[HfF₃(OH)₂(H₂O)]⁻(aq), octahedral structure, 2S + 1 = 1 by ωB97M-V/SMD//B3LYP-D4 with no outer waters -> minimum Hf–F Wiberg bond order 0.58, maximum Hf–F Wiberg bond index 0.61, lowest Hf–OH Wiberg bond index 0.72, largest Hf–hydroxide Wiberg bond order 0.80, Hf–OH2 Wiberg bond index 0.28